Simulation summary

When Mo3 Te8 W1 in #187 (uniaxial strain ∥ [1-100]: +2%) is calculated with rVV10, the direction-averaged hole mass mh (harmonic mean) is 1.465 mₑ, the elastic strain energy is 3.350 meV per atom and the σ (uniaxial, tension positive) is 1.990 GPa. When Ag2TaNbO6 in C2/c is calculated with DFT-PBE (remark: doubtful), the direction-averaged hole mass mh (harmonic mean) is 2.135 mₑ. When rutile TiO2 in #136 is calculated with mBJ, the direction-averaged hole mass mh (harmonic mean) is 2.473 mₑ. In the lab, TiO2 (anatase, I41/amd) shows a hole mass of 0.8 m_e. When In2AlP2As in I-4m2 is calculated with DFT-PBE, the direction-averaged hole mass mh (harmonic mean) is 0.147 mₑ, the modulus of rigidity (Hill average) is 32.68 GPa, the Hill Young's modulus EH is 83.67 GPa, the C11 is 115.3 GPa and the C12 is 27.75 GPa. We ran revTPSS on Mg1 O3 Ti1 in #12 (+3% isotropic strain within the (001) plane) and found that its direction-averaged hole mass mh (harmonic mean) is 3.083 mₑ. When In1 N3 Sc1 Y1 in #44 ([001], [100] shear strain component = +1.8%) is calculated with DFT-PBEsol (remark: doubtful), the direction-averaged hole mass mh (harmonic mean) is 0.628 mₑ. We ran DFT-PBE on Sn2CSiO8 in C2 (+2% biaxial strain in the (100) plane) (remark: doubtful) and found that its direction-averaged hole mass mh (harmonic mean) is 6.407 mₑ. When O2 Si1 in #15 is calculated with revPBE+D3(BJ) (remark: doubtful), the direction-averaged hole mass mh (harmonic mean) is 2.381 mₑ. When Ag1 K5 Se3 in #189 is calculated with r²SCAN+rVV10 (remark: doubtful), the direction-averaged hole mass mh (harmonic mean) is 4.143 mₑ. We ran DFT (LDA) on In3AlP3As in P3m1 (+0.75% uniaxial strain along [0001]) and found that its direction-averaged hole mass mh (harmonic mean) is 0.108 mₑ. We ran mBJ on Ba3 O9 Pb1 Ti2 in #38 (under 8 GPa) (remark: doubtful) and found that its direction-averaged hole mass mh (harmonic mean) is 1.721 mₑ. When Na3LiS4 in P-3m1 (-1.2% biaxial strain in the (0001) plane) is calculated with DFT (LDA), the direction-averaged hole mass mh (harmonic mean) is 1.243 mₑ. When Cd2 Cs1 F6 Rb1 in #225 (uniaxial strain ∥ [111]: +2%) is calculated with WC (remark: doubtful), the direction-averaged hole mass mh (harmonic mean) is 0.972 mₑ. When Mg2CdZn2O5 in R3m (-1% uniaxial strain along [11-20]) is calculated with DFT (LDA), the direction-averaged hole mass mh (harmonic mean) is 0.904 mₑ. We ran DFT (r2SCAN) on Ga5 N6 Y1 in #164 and found that its direction-averaged hole mass mh (harmonic mean) is 0.975 mₑ. We ran DFT (LDA) on Ag3 O4 P1 in #15 (under biaxial strain of +2% in the (010) plane, other dimensions fixed) and found that its direction-averaged hole mass mh (harmonic mean) is 1.489 mₑ.